r2SCAN with HSE06 band edges run on strontium orthogermanate (Fddd, orthorhombic), As-on-Ge substitution (AsGe) finished: emission width at 300 K (hole capture at charge -1) = 0.73 eV
DFT-r2SCAN run on Ca3ScAl8 (R3m), (0001) surface, ending in half a plane of Ca over 3 Al and Sc and, on the other side, ending in half a plane of Ca over Al, Ca, 3 Al and Ca finished: mean surface energy = 1.02 J/m², mean tensile surface stress averaged over directions = 1.2 N/m
r2SCAN with HSE06 band edges run on barium copper sulfur fluoride (P4/nmm, tetragonal), Pm-on-Cu substitution (PmCu) (remark: further charges may be stable; 4f levels left out) finished: transition level above valence band (+2/+1) = 1.67 eV, transition level below conduction band (+2/+1) = 1.10 eV, transition level above valence band (+1/0) = 1.90 eV, transition level below conduction band (+1/0) = 0.86 eV, transition level above valence band (0/-2) = 2.35 eV, transition level below conduction band (0/-2) = 0.41 eV
r2SCAN+rVV10 with HSE06 band edges run on NaCsTe (P4/nmm, tetragonal), Mg-on-Na substitution (MgNa), at the allowed chemical potentials that minimize its formation energy (remark: further charges may be stable) finished: formation energy with Fermi level at valence band top (charge +1) = -1.72 eV, formation energy with Fermi level at valence band top (charge -1) = 4.58 eV